Formula & System & Method & Remark & Molecular adsorption energy (negative if bound) [eV] \\
\hline
bare Cu(111) & tetraisopropoxohafnium adsorbed on a full inhibitor layer of acetic acid (bound by AcOH → C2H3O2* + ½ H2; 6.7 per nm²), 1.48 nm² cell & optB88-vdW//r2SCAN+rVV10 & not checked against measurements & -1.07 \\
bare TiN(100) slab & MoO2Cl2 adsorbed on a full inhibitor layer of benzaldehyde (bound by benzaldehyde → benzaldehyde*; 2.2 per nm²), less one molecule per cell,, 1.78 nm² cell & r2SCAN+rVV10 & not checked against measurements & -4.74 \\
a-Al$_{2}$O$_{3}$ with a surface OH coverage of 7.2 per nm² & MoO2Cl2 adsorbed on a full inhibitor layer of octylphosphonic acid (bound by OctPO3H2 → OctPO3H2*; 4.5 per nm²), less one molecule per cell,, 1.11 nm² cell & r2SCAN+rVV10 & not checked against measurements; includes a rearrangement of the surface; one patch of a glass that a learned potential made; the reference layer relaxed to a lower form; the slab has a lower form & -0.96 \\
bare W(110) & dichlorobis(cyclopentadienyl)hafnium adsorbed on a full inhibitor layer of aniline (bound by aniline → C6H6N* + ½ H2; 2.7 per nm²), 1.48 nm² cell & rev-vdW-DF2//r2SCAN+rVV10 & not checked against measurements & -0.78 \\
amorphous HfO$_{2}$ slab terminated by 6.7 F per nm² & tetrakis(ethylmethylamido)hafnium adsorbed, 1.19 nm² cell & rev-vdW-DF2//r2SCAN+rVV10 & not checked against measurements; crowded by its periodic images; one patch of a glass that a learned potential made; the slab has a lower form & -2.22 \\
pristine Ru(0001) & Co(CO)3(NO) adsorbed, 1.01 nm² cell & rev-vdW-DF2//r2SCAN+rVV10 & this method missed its lab check on desorption & -3.54 \\
methylated a-SiO$_{2}$ (SiOCH model) with 2.8 Si-CH$_{3}$ and 1.4 OH per nm² & Si(NCO)4 adsorbed on a full inhibitor layer of (dimethylamino)trimethylsilane (bound by SiMe3(NMe2) + H* → SiC3H9* + C2H7N; 0.7 per nm²), 1.45 nm² cell & rev-vdW-DF2//r2SCAN+rVV10 & not checked against measurements; one patch of a glass that a learned potential made; the slab may have a lower form & -0.65 \\
β-Si3N4(0001) with 6.0 Cl and 6.0 NH per nm² & MoF6 adsorbed, 1.50 nm² cell & r2SCAN+rVV10 & not checked against measurements & -0.25 \\